DFT results

1. Co monomer on Cu(111) with a quarter of the first-layer atoms replaced by Zr: transition-state theory on PBEsol with r²SCAN+rVV10's prefactor (remark: not checked against measurements; the adatom is metastable, as it's lower once it enters or rearranges the surface; functionals disagree on its spin; the added element's arrangement is assumed) site-to-site jump frequency per path along the easiest direction at 25 °C 2.1e+06 s⁻¹, site-to-site jump frequency per path along the easiest direction at 100 °C 3.9e+07 s⁻¹, site-to-site jump frequency per path along the easiest direction at 250 °C 1.1e+09 s⁻¹, site-to-site jump frequency per path along the easiest direction at 400 °C 6.9e+09 s⁻¹